DFT results

According to DD-PBE0 on HSE06 geometries, Ru_Si in 4H-SiC (4H polytype, charge +1, spin 1/2, on the hexagonal site of Si, about C1 symmetry, nucleus: Si with 4 C at 1.87 to 1.92 Å, 3.1 Å from the atom with the most spin) (remark: sensitive to the k-mesh; the isotropic part lacks core polarization) has a Si-29 contact hyperfine constant of -31.0 MHz and a ²⁹Si anisotropic HFCC A_aniso (A∥ = A_iso + 2A_aniso) of -3.99 MHz.

At the optB88-vdW//rev-vdW-DF2 level, the reaction IrCp(CO)2(g) → Ir(s) + 5/2 C2H2(g) + 2 CO(g) (remark: this method missed its lab check, putting depositions too far uphill) shows an electronic energy change of the reaction, ΔE of 6.21 eV, a reaction free energy at 200 °C with each gas at 1 bar of 3.27 eV, a reaction free energy at 300 °C with each gas at 1 bar of 2.72 eV and a reaction free energy at 400 °C with each gas at 1 bar of 2.17 eV.

At the r2SCAN+rVV10 level, one bromine atom on suspended defect-free monolayer 1H-WS2 (remark: r2SCAN+rVV10 missed the one such barrier measured; bonds of the sheet break open; new bonds form within the sheet) shows a transition-state energy for permeation relative to the free atom of 9.15 eV and an energy relative to ½ Br2 at the transition state for passing through of 10.31 eV.

According to rev-vdW-DF2//r2SCAN+rVV10, the removal of one surface atom as GaF3(g) on F/GaAs(110) with 11.8 F atoms nm⁻² adsorbed on the originally clean surface (in-plane supercell area: 1.35 nm2) (remark: not checked against measurements; a rebuilt layer, which a real surface needn't reach; an upper bound) has an E_rem, lowest value among the sites found, any ligands sourced from the surface of 2.19 eV.

According to LAK on r2SCAN geometries, the 30 In atoms in amorphous In-Ga-Zn-O (In:Ga:Zn = 5:1:6) (pristine, quenched model 6) (remark: such values missed their lab check, which had only other elements; a learned potential made the glass) has an average absolute nuclear quadrupole coupling constant C_Q of ¹¹⁵In across all sites of 190 MHz, an average absolute ¹¹⁵In NQCC (C_Q) across the 17 sites bonded to 5 O atoms of 207 MHz and an average absolute ¹¹⁵In NQCC (C_Q) across the 13 sites bonded to 6 O atoms of 167 MHz.

At the transition-state theory with Eckart tunneling on ωB97M-V//ωB97X-D3(BJ) level, the gas-phase reaction CoCp(CO) + SiH3NHSiH3 → CoH(N(SiH3)2)Cp(CO) (second reactant: a molecular model of an imide bridge; surface modeled: silicon nitride) (remark: not checked against measurements; needs a change of spin, so may be far slower; another path, which needs no crossing of spins, may set the rate) shows a singlet-channel log₁₀[k∞(300 °C)/(cm³ molecule⁻¹ s⁻¹)] of -24.0.

According to PBEsol at r2SCAN's lattice, C on Al's site in wurtzite AlN [P63mc] (charge +2, Cs symmetry) has an average C–N bond length over 3 bonds to the defect C of 1.414 angstrom.

At the HSE06 level, the La_Zr-Al_Zr associate in ZrHfO4 [Pc] (polar orthorhombic phase, Hf and Zr in alternate (001) planes, charge -1, spin 1/2, about C1 symmetry, nucleus: O with 2 Zr at 2.06 to 2.15 Å and 1 Hf at 2.13 Å, 2.65 Å from the atom with the most spin) (remark: this charge is never the stable one) shows an atomic p spin population ρp (PAW sphere) of 0.027 electrons.

At the optB88-vdW//rev-vdW-DF2 level, Al(CH3)2ClI* → Al(CH3)2I* + Cl* on the Al-terminated D0₂₃ ZrAl3(110) surface (remark: this method puts whole depositions too far uphill) shows a ΔE_rxn (species adsorbed separately) of -0.17 eV.

At the r2SCAN level, an O atom (bonded to 1 Ga and 3 Zn; 3.33 Å from the defect) at an O vacancy holding one H (charge +1; as H on metal; the missing O was bonded to 2 Ga and 2 Zn; nearest metals Zn at 1.8 Å, Ga at 1.9 Å, Ga at 2.4 Å, Zn at 2.4 Å and Ga at 3.5 Å) in amorphous In-Ga-Zn-O (In:Ga:Zn = 1:3:6) (remark: such values missed their lab check; a learned potential made the glass) shows a ¹⁷O C_Q of -2.54 MHz and an asymmetry ηQ of the quadrupole coupling tensor of 0.75.

According to RPBE//rev-vdW-DF2, the loss of one I atom from adsorbed CH3CH2I to the Ru(0001) surface, leaving C2H5* and I*, at a CO precoverage of 9.8 per nm² (periodic surface cell of 1.02 square nanometres) (remark: the reactant is unbound in this method, so this means little) has an activation energy (Ea) relative to the adsorbed reactant state of 1.04 eV.

At the r2SCAN level, Fd-3m Si_(1−x)In_x with x = 0.781% (3.9×10²⁰ substitutional In atoms per cm³) (periodically repeated neutral dopants, lattice constants fixed at the undoped r2SCAN values, no SOC) (remark: not checked against measurements) shows a rigid-band Fermi energy measured downward from the valence band edge of the dopant-free host at matched hole density of 0.164 eV and a rigid-band DOS at EF of the host at the same p-type carrier concentration of 3.6e+21 per eV per cm³.

At the BEEF-vdW on rev-vdW-DF2 geometries level, an ordered monolayer of the alkyne C8H6 (R-C≡CH → RCC* + ½ H2, R = phenyl) on pristine (110) facet of Ta (remark: not checked against measurements; a small difference, which magnifies errors) shows a reaction energy ΔEr per molecule inserted into the monolayer (from 3.72 to 4.35 molecules/nm², negative if downhill) of -3.6 eV and a reaction energy ΔEr per molecule inserted into the monolayer (from 4.35 to 5.21 molecules/nm², negative if downhill) of -0.2 eV.

At the rev-vdW-DF2//r2SCAN+rVV10 level, the removal of one surface atom as GeH(g) on H-passivated Si0.5Ge0.5(100)-2×1 (1 H/dimer atom) at an added O coverage of 13.1 atoms nm⁻² (in-plane supercell area: 1.23 nm2) (remark: not checked against measurements; a rebuilt layer, which a real surface needn't reach; an upper bound; one random arrangement of the alloy) shows an E_rem, lowest value among the sites found, any ligands sourced from the surface of 2.93 eV.

At the PBEsol level, anatase TiO2 with 1 La for Ti and 1 Sb for Ti in 16 formula units (lowest arrangement found, stress-free, space group P1, the ideal anatase cell's axes a ≤ b, single domain at 0 K and fixed strain) (remark: the same calculation in r2SCAN+rVV10 missed its lab check; functionals give different space groups; seems to include a switch that may be irreversible; the cell is polar, so this may be a frozen ferroelectric's response) shows a b-axis large-signal dielectric constant κ for a ±1 MV/cm field swing of 81.3, an induced dipole moment per unit volume along b at 1 MV/cm (dielectrically stiffer sense) of 5.16 μC/cm2, a b-axis energy storage density (ESD) at 1 MV/cm in the stiffer sense of 2.55 J/cm³, a ΔPb from 0 to 1 MV/cm (E ∥ b, softer sense) of 9.06 μC/cm2 and a stored energy density ∫E dP from 0 to 1 MV/cm along b, on the softer side of the P–E curve of 2.95 J/cm³.

At the PBEsol level, interstitial H at the coincidence interface of C54 TiSi2(001) with N-terminated wurtzite AlN(000-1) (1 solute atom/0.79 nm², supercell matching 4:9 surface cells, rotation θ = 0.1°, ε(AlN) = 2.5%, 1.9%, with a < b < c) (remark: not checked against measurements; an idealized interface, with no sites tried inside the AlN) shows a ΔE_seg for the preferred segregation site, vs an interstitial site in bulk TiSi2 (<0 = bound) of -0.71 eV.

According to r2SCAN with semicore states, an In atom (bonded to 6 O at 2.10 to 2.24 Å) in non-crystalline In-Zn oxide of metal composition In:Zn = 2:1 (pristine, quenched model 8) (remark: such values missed their lab check, which had only other elements; a learned potential made the glass) has a ¹¹⁵In quadrupole coupling C_Q (eQV_zz/h) of 194 MHz.

According to ωB97M-V/C-PCM//B3LYP-D4, Si–N bond cleavage in Si(NHSiH3)F2-NHSiH3 (a silicon nitride cluster model) by OH⁻ with N(CH3)4⁺ in aqueous solution (3 additional explicit water molecules, 1 M preassociated etchant, associative pathway) (remark: this method missed its lab check) has a Gibbs free energy of association of the separated reactants into the reactant complex at 25 °C of 16.5 kJ/mol, a ΔG(INT1, adduct) at 25 °C relative to separated reactants of -60.9 kJ/mol, a ΔG of TS2 vs. separated reactants (H transfer, 25 °C) of -6.7 kJ/mol, a free energy of intermediate 2 (an adduct) with respect to the isolated reactants at 25 °C of -14.2 kJ/mol and a G(product complex) − G(separated reactants) at 25 °C of -88.7 kJ/mol.

According to r2SCAN, amorphous Ti37Al27C36 with one added Au atom (inserted into the largest voids, then relaxed, average over sites) (remark: not checked against measurements; a learned potential made the glass; an estimate, as the glass settled further at some sites) has a solution energy relative to bulk Au of -0.33 eV.

At the r2SCAN+rVV10 level, a supported cluster of 4 iron atoms on bare β-Si3N4(0001) (most stable configuration found, no reaction with the surface) (remark: this method missed its lab check; an atom lies within the surface; the surface is metastable, as it has a lower form) shows an energy per atom to break the cluster up completely into isolated adatoms on the surface of -0.17 eV, an energy per atom relative to the bulk metal of 0.22 eV, an Eb = (E_slab + n E_atom − E_cluster/slab)/n of 4.66 eV and a ΔE of fission into supported clusters of size 2 and 2 of 0.45 eV.

At the rev-vdW-DF2 level, the band of the in-plane vibration of H bonded to three Mo (the lower in wavenumber of 2 such; one mode per cell) at the reacting site after the step aniline → NHPh* + H* (aniline dissociates at a bond to H) on bare Mo(110) (1.1 nm² cell) (remark: not checked against measurements; the product may have lower forms) shows an IR intensity per cell with the field normal to the surface of 2.5 km/mol.

According to HSE06, Mg on B's site next to a vacancy of N in h-BN [P63/mmc] (at the measured lattice, charge -1, spin 1/2, about Cs symmetry, nucleus: B with 3 N at 1.43 Å, 2.42 Å from the atom with the most spin) has an e²qQ/h for ¹¹B of 3.60 MHz, an asymmetry of the EFG tensor of 0.03, a net unpaired spin inside the atomic Voronoi polyhedron of 0.044 electrons, a local s-channel spin population (PAW-sphere projection) of 0.002 electrons and an atomic p spin population ρp (PAW sphere) of 0.027 electrons.

According to HISS, V_F in cubic CaF2 (spin state with total moment 0 μB for defect charge +1 and 1 μB for defect charge 0) has a ΔQ (+1/0) of 3.60 amu^½ Å and a largest shift in atomic position between the relaxed +1 and 0 charge states of 0.24 angstrom.

According to r2SCAN+rVV10, a perovskite SrHfO3 supercell of 8 formula units with 2 Sr replaced by Na and 1 O removed (lowest-energy configuration found, zero stress, space group Pm, pseudocubic axes with a ≤ b ≤ c) (remark: not checked against measurements; includes local shifts around the defects) has an average a-axis polar displacement of hafnium atoms of 0.018 angstrom, a site-averaged Hf polar displacement δb of 0.007 angstrom, a mean polar off-centring of hafnium along the c axis of 0.000 angstrom and a P_ionic from formal oxidation states of 4.6 μC/cm2.

At the optB88-vdW//rev-vdW-DF2 level, SiH3CH3* → CH3* + SiH3* on C54-TiSi2(111) (Si-terminated) with 8.8 Si/nm² preadsorbed (periodic surface cell of 1.36 square nanometres) (remark: the same calculation in rev-vdW-DF2 missed its lab check on clean surfaces' barriers; it binds differently on the clean surface) shows a difference in gas-referenced transition-state energy between the covered and clean surfaces (covered − clean) of 0.86 eV.

According to r2SCAN-D4//ωB97X-D3(BJ), the bimolecular gas-phase abstraction step CH3 + W(CH3)6 → CH4 + W(CH2)(CH3)5 (remark: the same calculation in ωB97M-V missed its lab check on transition metals' reaction enthalpies; a species has a lower, rearranged form) has an enthalpy of reaction at 298 K of -33.9 kJ/mol.

At the PBEsol on HSE06 geometries level, the V_La-Hf_La associate in A-type La2O3 (charge +1, spin 1/2, about C1 symmetry, nucleus: La with 7 O at 2.26 to 2.81 Å, 3.35 Å from the atom with the most spin) (remark: a lower, rearranged state exists; the isotropic part lacks core polarization) shows an A_iso(¹³⁹La) of 9.28 MHz and an anisotropic ¹³⁹La hyperfine coupling constant b (A∥ = a + 2b) of 14.9 MHz.

According to RPBE at r2SCAN's lattice, the F_i-B_Ga associate in GaN (charge 0, C1 but nearly Cs symmetry, local vibrational mode: the 2nd highest of 7) has a vibrational frequency in the harmonic approximation of 805 cm⁻¹.

According to r2SCAN on HSE06 geometries, the N_O-Al_Hf associate in HfO2 [Pca21] (charge -1, spin 1/2, on the O site with 3 Hf at a mean 2.10 Å, about C1 symmetry, nucleus: O with 4 Hf at 2.12 to 2.27 Å, 2.91 Å from the atom with the most spin) (remark: the electron may be partly the host's own; in a test radical the isotropic part was over 25% off the all-electron value) has a ¹⁷O A_iso of -6.90 MHz and an A_dip(¹⁷O) (A∥ = A_iso + 2A_dip) of -3.49 MHz.

According to rev-vdW-DF2, the reaction Hf(CH3)2Cp2(g) + 1/2 Si2Cl6(g) + 11/2 H2(g) → HfSi(s) + 6 C2H4(g) + 3 HCl(g) (remark: this method missed its lab check, putting depositions too far uphill) has an electronic energy change of the reaction, ΔE of 3.73 eV, a reaction free energy at 200 °C with each gas at 1 bar of 2.09 eV, a reaction free energy at 300 °C with each gas at 1 bar of 1.65 eV and a reaction free energy at 400 °C with each gas at 1 bar of 1.23 eV.

According to r2SCAN, vacancy-mediated migration of platinum in AlIr [Pm-3m] (substitutional on the Al site, paired with V_Al) has a net atomic charge of Pt from Bader analysis, lowest-energy state of -0.54 e, a m_Pt, lowest-energy state of 0 μ_B, a defect-induced volume change upon relaxation, lowest-energy state of -2.5 Å³, a shortest Pt–Ir interatomic distance in the most stable configuration of 2.67 angstrom and a shortest Pt–Al interatomic distance in the most stable configuration of 2.92 angstrom.

According to LAK with a full core hole on r2SCAN geometries, an O atom (of a hydroxyl; neighbours Ga at 1.89 Å (which has 5 O), Ga at 2.05 Å (5 O); H at 1.001 Å; 1.0 Å from the defect) at interstitial H (charge +1; as a hydroxyl; nearest metals Ga at 2.4 Å, Ga at 2.4 Å, Zn at 2.6 Å, Zn at 2.7 Å and In at 2.8 Å) in amorphous In-Ga-Zn oxide (In:Ga:Zn = 1:2:1) (remark: such values missed their lab check; a learned potential made the glass) has an O K-edge NEXAFS onset shift referenced to the same atom without the defect of 1.96 eV and an O K-edge XAS spectral centroid relative to that of the same atom in the absence of the defect of 1.14 eV.